- m-HfO<sub>2</sub>, Nb<sub>Hf</sub>, charge 0, spin 1/2, about C1 symmetry, nucleus: Nb with 7 O at 2.00 to 2.26 Å, part of the defect and with the most spin: r2SCAN on HSE06 geometries (remark: not checked against measurements) eQV_zz/h of the ⁹³Nb nucleus 119 MHz